Simulation summary

reaction Ru(EtCp)(dmpd)* → Ru(cyclo[C(CH2CH3)CCHCHCH])(dmpd)* + H* on Ru(10-15) precovered with 5.9 O per nm², 1.69 nm² cell, dmpd: 2,4-dimethylpentadienyl
functional: optB88-vdW//rev-vdW-DF2
remark: the same calculation in rev-vdW-DF2 missed its lab check on clean surfaces' barriers; the layer rearranges into a higher form than its reference, and a lower one may exist; the search may have missed a lower arrangement of the layer
activation barrier from the adsorbed reactant: 1.06 eV
energy of the transition state relative to the gas-phase reactant: -2.30 eV